First-principles data

Formula & Space group & System & Method & Result \\
\hline
AgH$_2$PO$_4$ & No. 43 & - & HSE06 & atomic volume 10.9 Å^3/atom \\
Fe$_9$Al$_8$In$_4$ & No. 1 & under biaxial strain of +1.5% in the (100) plane & PBEsol & total magnetic moment per atom 0.76 μB per atom \\
VSn$_4$Te$_{10}$ & No. 164 & -3% [11$\bar{2}$0] uniaxial strain & HISS & max. atomic spin moment m$_s$ 2.277 Bohr magnetons \\
ordered SrZr$_{0.75}$Ti$_{0.25}$O$_3$ & No. 123 & pressure: 2 GPa & r2SCAN & average electron effective mass 0.76 m₀ \\